Calculated properties

formula; space group; case; method; remark; substitution energy [eV]
Cu₉LaSr₂; C2/m, No. 12; zinc substituting for copper (Zn_Cu) (site 3 of 3), 1 out of 27; r2SCAN+SOC; doubtful: it includes the strain energy of another functional's geometry; -0.34
Al₄Ta₂Sc; I4/mmm, No. 139; hafnium substituting for tantalum (Hf_Ta), 1 out of 8; r2SCAN-L; doubtful: it includes the strain energy of another functional's geometry; 0.18